Computed values

formula & space group & case & method & result \\
\hline
zinc sulfide & P6_3mc & strained +3.38% in shear between [1-100] and [0001] & PBE & average nearest-neighbor distance ⟨dNN⟩ 2.350 angstrom; shortest S–X distance (X in the first shell) 2.348 angstrom; maximum distance from S to its first-shell neighbors 2.366 angstrom \\
orthorhombic barium indate & - & uniaxial [100] strain of -2.25%, laterally clamped & PBEsol & average nearest-neighbor distance ⟨dNN⟩ 2.196 angstrom; shortest O–X distance (X in the first shell) 2.023 angstrom; maximum distance from O to its first-shell neighbors 2.150 angstrom \\
ZrPtS2Se2 & - & sheet & r2SCAN & average nearest-neighbor distance ⟨dNN⟩ 2.470 angstrom; thickness t measured between outermost atomic centres 3.187 angstrom; unit cell dimension a 3.675 angstrom; unit cell dimension b 6.104 angstrom; mean Zr-site bond distance (CN = 6) 2.631 angstrom \\
Ga2InSc2Y2N7 & Imm2 & +2% biaxial strain in (010), no Poisson relaxation & r2SCAN & average nearest-neighbor distance ⟨dNN⟩ 2.244 angstrom; shortest In–X distance (X in the first shell) 2.290 angstrom; maximum distance from In to its first-shell neighbors 2.441 angstrom \\
PbCa3F8 & Cmmm & +3% biaxial strain in (001), no Poisson relaxation & PBE & average nearest-neighbor distance ⟨dNN⟩ 2.448 angstrom; shortest Pb–X distance (X in the first shell) 2.563 angstrom; maximum distance from Pb to its first-shell neighbors 2.602 angstrom \\
BiSbTe3 & R3m & strained +4.5% in shear between [11-20] and [1-100] & PBE+D3(BJ) & average nearest-neighbor distance ⟨dNN⟩ 3.041 angstrom; shortest Sb–X distance (X in the first shell) 2.985 angstrom; maximum distance from Sb to its first-shell neighbors 3.179 angstrom \\
AlGa2Sb3 & I-4m2 & - & PBEsol & average nearest-neighbor distance ⟨dNN⟩ 2.653 angstrom; unit cell dimension a 4.345 angstrom; length of lattice vector c 18.34 angstrom; mean Sb-site bond distance (CN = 4) 2.656 angstrom \\
W5Ta5N12 & P321 & strained +4.5% in shear between [11-20] and [1-100] & PBEsol & average nearest-neighbor distance ⟨dNN⟩ 2.085 angstrom; shortest W–X distance (X in the first shell) 2.062 angstrom; maximum distance from W to its first-shell neighbors 2.260 angstrom \\
cadmium metastannate & R32 & +1.6% biaxial strain in (11-20), no Poisson relaxation & PBEsol & average nearest-neighbor distance ⟨dNN⟩ 2.130 angstrom; shortest Sn–X distance (X in the first shell) 2.082 angstrom; maximum distance from Sn to its first-shell neighbors 2.151 angstrom \\
AlCuTi2 & P4/mmm & strained +1.8% in shear between [001] and [110] & r2SCAN & average nearest-neighbor distance ⟨dNN⟩ 2.709 angstrom; shortest Ti–X distance (X in the first shell) 2.653 angstrom; maximum distance from Ti to its first-shell neighbors 2.856 angstrom \\
GaScN2 & P4/mmm & fixed ScAlN2 cell & r2SCAN & average nearest-neighbor distance ⟨dNN⟩ 2.156 angstrom; mean Ga-site bond distance (CN = 6) 2.158 angstrom \\
PtTiS4 & P2/m & fixed TiPtSe4 cell & PBE+D3(BJ) & average nearest-neighbor distance ⟨dNN⟩ 2.433 angstrom; mean S-site bond distance (CN = 3) 2.450 angstrom \\
SnZr2Pb3O9 & P4mm & fixed Pb3Ti2SnO9 cell & PBEsol & average nearest-neighbor distance ⟨dNN⟩ 2.085 angstrom; mean Zr-site bond distance (CN = 6) 2.050 angstrom \\
tin disulfide & - & 2D slab, isotropic in-plane strain of +3% & r2SCAN & average nearest-neighbor distance ⟨dNN⟩ 2.606 angstrom; thickness t measured between outermost atomic centres 2.848 angstrom; shortest Sn–X distance (X in the first shell) 2.606 angstrom; maximum distance from Sn to its first-shell neighbors 2.606 angstrom \\
V2TiWO8 & Pm & strained +3.6% in shear between [010] and [001] & PBE & average nearest-neighbor distance ⟨dNN⟩ 1.918 angstrom; shortest W–X distance (X in the first shell) 1.893 angstrom; maximum distance from W to its first-shell neighbors 2.021 angstrom \\
Zr4C3N & R-3m & fixed Ti4C3N cell & PBE & average nearest-neighbor distance ⟨dNN⟩ 2.145 angstrom; mean Zr-site bond distance (CN = 6) 2.157 angstrom \\